First-principles data

Task: estimate the DD-PBE0 on HSE06 geometries result for an Al atom occupying a Ga lattice site complexed with a Ca atom occupying a Ga lattice site (AlGa–CaGa) in hexagonal GaN (charge +1, spin 1, about C1 symmetry, nucleus: Ga with 4 N at 1.93 to 1.96 Å, 1.96 Å from the atom with the most spin).
Answer: ⁶⁹Ga nuclear quadrupole coupling eQV_zz/h 21.3 MHz and Voronoi atomic spin population ρ -0.007 electrons